Computed values

Formula, Symmetry, System, Method, Remark, Result
amorphous In-Zn oxide (In:Zn = 1:5), -, "O atom (bonded to 1 In and 3 Zn at 1.92 to 2.25 Å) (the lower in coupling of 2 such), defect-free, quenched sample 1", r²SCAN with semicore states, such values missed their lab check; a learned potential made the glass, ¹⁷O C_Q -2.62 MHz
Σ3 (77-5)/(-1 -1 11)[1-10] asymmetric tilt GB in B1-MgO, -, -, DFT (PBEsol), not checked against measurements; a lower structure may exist, specific grain boundary energy 2.417 J m-2
a-In–Ga–Zn–O with cation ratio In:Ga:Zn = 3:1:2, -, "H atom (neighbours Zn at 1.68 Å (which has 3 O), In at 1.83 Å (5 O); nearest O at 2.51 and 2.55 Å) at an O vacancy holding one H (charge -1; as H on metal; the missing O was bonded to 3 In and 1 Zn; nearest metals Zn at 1.7 Å, In at 2.1 Å, In at 2.4 Å, In at 2.5 Å and In at 3.5 Å)", DFT (r2SCAN), "such values missed their lab check, which had only other elements; a learned potential made the glass; it may ionize in a larger cell; metals trap two of the electrons, and in HSE06 such forms are almost never as stable as charge +1", ²H QCC (C_Q) 0.055 MHz; electric field gradient asymmetry parameter 0.58
ZnGaInO4, P2/m, "pair made of a silicon-on-gallium substitution and a zinc monovacancy, Ga and Zn ordered in rows, charge 0, spin 1/2, about C1 symmetry, nucleus: O with 1 Ga at 1.89 Å and 1 Zn at 1.99 Å, with the most spin", hybrid DFT (HSE06), this charge is never the stable one, ¹⁷O A_iso -47.5 MHz; anisotropic ¹⁷O hyperfine coupling constant b (A∥ = a + 2b) -127 MHz; ¹⁷O CQ -13.8 MHz; asymmetry parameter η 0.41; site spin magnetisation (Voronoi-cell integration) 0.855 electrons; s-orbital spin population in the atom's PAW sphere 0.012 electrons
α-Al2O3, R-3c, "carbon-on-oxygen substitution, minimum-energy configuration at every charge state", hybrid DFT (HSE06), the supercell may bias an open shell's anisotropy; not checked against measurements, "P_min (q = -1, EF at VBM), lowest principal value of the elastic dipole tensor Pij (P > 0 for expansion) 3.1 eV; middle eigenvalue of the elastic dipole tensor, charge state -1, EF at the valence band maximum (positive for lattice expansion) 15.0 eV; highest elastic dipole principal value for the defect with charge -1, Fermi level at the top of the valence band (expansion positive) 16.0 eV"
β-Si3N4, P63/m, "vacancy of N next to interstitial H, charge +1, spin 1/2, on the N site with 3 Si at a mean 1.73 Å, about Cs symmetry, nucleus: Si with 3 N at 1.71 to 1.73 Å, with the most spin", hybrid DFT (HSE06), this charge is never the stable one; the isotropic part lacks core polarization, ²⁹Si isotropic hyperfine coupling constant -328 MHz; axial spin-dipolar term b of the ²⁹Si A-tensor (A∥ = a_iso + 2b) -25.9 MHz
silanol-terminated (101) alpha-cristobalite SiO2 with 4.9 Q³ Si-OH sites per nm², -, "ordered monolayer of the silanetriol C6H8O3Si (O-H* + R-Si(OH)3 → O-Si(OH)2R* + H2O, R = phenyl), 1-molecule cell, 2.45 molecules/nm²", BEEF-vdW on rev-vdW-DF2 geometries, not checked against measurements; the silanes aren't cross-linked, "average reaction energy per adsorbate (uncoated surface and gas as reference, negative = favourable) -0.86 eV"
gaseous ZrF3⁻, -, "singlet, anion of: zirconium trifluoride", ωB97X-D3(BJ), -, centre-to-ligand Zr–F distance 1.951 Å; F-Zr-F bond angle 120 °
a-In–Ga–Zn–O with cation ratio In:Ga:Zn = 4:2:3, -, "O atom (bonded to 1 In, 1 Ga and 2 Zn; 3.91 Å from the defect) at interstitial H (charge -1; as H on metal; nearest metals In at 1.8 Å, In at 2.0 Å, Ga at 2.8 Å, Zn at 3.3 Å and Zn at 3.4 Å)", DFT (r2SCAN), such values missed their lab check; a learned potential made the glass; usually not the lowest form at this charge; includes a lasting rearrangement of the glass, ¹⁷O C_Q -1.79 MHz; electric field gradient asymmetry parameter 0.44
(111)-oriented bixbyite Y2O3 hydroxylated to 3.1 bridging OH per nm² and then covered with 2.1 adsorbed HF per nm², -, 1.94 nm² surface cell, r²SCAN+rVV10, -, "E_vac(modified) − E_vac(unmodified), each relative to the potential deep in the slab -0.59 eV"
"6-atom Mo cluster on TiN(111), with a full layer of O in the places of the next N, and H on one O in three", -, "putative global minimum, unreacted with the surface", RPBE, the same calculation in r2SCAN+rVV10 missed its lab check; rests on an intact structure that is metastable against reacting with the surface; an idealized termination, "energy released per atom when isolated adatoms aggregate into the cluster (positive if exothermic) 2.16 eV; energy cost of splitting off one atom as an isolated adatom 3.47 eV; formation energy per atom with respect to bulk metal 2.34 eV; E_bind per atom, free-atom reference (positive = stable) 3.31 eV; ΔE of fission into supported clusters of size 4 and 2 4.42 eV; ΔE of fission into supported clusters of size 3 and 3 4.84 eV"
HfSi2, Cmcm, native hafnium interstitial, PBEsol + transition-state theory with r²SCAN vibrations, the same calculation in r2SCAN missed its lab check on diffusion in compounds; its lowest form is Hf on Si's site plus Si interstitial; a lower path may exist, "lg D of the migrating defect in the [010] direction (b axis), D in cm² s⁻¹, 300 °C -35.4"